DFT results

compound, space group, case, functional, remark, result
Ge3 N1 Ti5, P63/mcm, "neutral oxygen interstitial, 36-atom simulation cell", GGA-PBEsol, -, DOS within ~0.4 eV of EF 0.525 states/eV per atom
As1 Sc5 Se4(1 0 0) surface, Immm, 5.7 Å thick layer, GGA-PBEsol, -, calculated bandgap energy 0.0 eV
Ac2 Bi1 Li4 Rb2 Sb3, Cm, -, r²SCAN, -, mh* (harmonic average over directions) 0.298 m₀; shear modulus (VRH average) 19.94 GPa; Hill Young's modulus EH 47.22 GPa; energy relative to the composition-weighted average of RbLi2AcBi2 and RbLi2AcSb2 in their P-3m1 forms 0.652 meV/atom; isotropic Poisson ratio (VRH) 0.184; polycrystalline longitudinal sound velocity 3.146 km s⁻¹
Cu1 Lu1 Se3 Sr1, Cmcm, "substitutional sulfur on the selenium site (5-fold site), 1 of 18 replaced", r²SCAN, -, lattice parameter a 4.034 Å; length of lattice vector b 13.50 Å; length of lattice vector c 10.43 Å; mean distance between the dopant and the closest atom 2.307 Å; change in cell volume per atom -0.478 %
In1 Zr7, Fm-3m, "neutral zirconium monovacancy (next to 2 In and 10 Zr), 32-atom simulation cell", LDA, -, DOS within ~0.4 eV of EF 1.424 states/eV per atom
Fe7 Ni1, I4/mmm, "neutral nickel antisite on the iron site (site 2 of 3), 32-site supercell, μ_Fe at the Fe-rich limit", r²SCAN, -, defect formation energy 0.3 eV
Zr2IrNi3Si4, P-4m2, -, LDA, -, DOS within ~0.4 eV of EF 0.428 states/eV per atom
Ga1 Rh1 Se3, -, "substitutional tin on the gallium site in a sheet, 1 of 4 replaced", HSE12s, -, calculated HOMO-LUMO energy gap ΔEHL 0.000 eV
HfWO4, I41md, "(110) surface, 9.6 Å film", r2SCAN+D3(BJ)-ATM, -, ionization potential 4.4 eV
Mn1 Te1, I-4m2, "substitutional antimony on the tellurium site, 1 of 16 replaced", PET-OMat-S (machine-learned potential), doubtful, ΔE_sub 1.1 eV
Br6 K2 Ru1, C2/m, "neutral hydrogen interstitial, 36-atom simulation cell", r2SCAN+rVV10, -, calculated largest gap near EF 0.309 eV; calculated HOMO-LUMO energy gap ΔEHL 0.072 eV
Sr2AlNbO6, Fm-3m, "Co substituting for Nb, 1 in 4", r²SCAN, -, lattice parameter a 7.731 Å; mean dopant-site bond length (CN = 6) 1.878 Å; change in cell volume per atom -2.143 %